{"compound": "Sn2Na2Se5", "space_group": "Pbca", "method": "Boltzmann equation in r2SCAN", "mean width of the phonons, as a share of their frequency, at 300 K by the Boltzmann equation in r2SCAN [%]": 9.04}
{"compound": "InCu2S3", "space_group": "Cc", "system": "temperature: 300", "method": "Boltzmann equation in r2SCAN+rVV10", "mean width of the phonons, as a share of their frequency, at 300 K by the Boltzmann equation in r2SCAN [%]": 1.08, "share of the lattice thermal conductivity that is tunnelling between modes at 300 K by the Boltzmann equation in r2SCAN [%]": 1.07}
{"compound": "KCu2TaSe4", "space_group": "Ama2", "method": "Boltzmann equation in r2SCAN", "mean width of the phonons, as a share of their frequency, at 300 K by the Boltzmann equation in r2SCAN [%]": 13.75}
{"compound": "CrAlMgS4", "space_group": "Pnma", "system": "temperature: 300", "method": "Boltzmann equation in r2SCAN+rVV10", "mean width of the phonons, as a share of their frequency, at 300 K by the Boltzmann equation in r2SCAN [%]": 0.83, "share of the lattice thermal conductivity that is tunnelling between modes at 300 K by the Boltzmann equation in r2SCAN [%]": 3.38}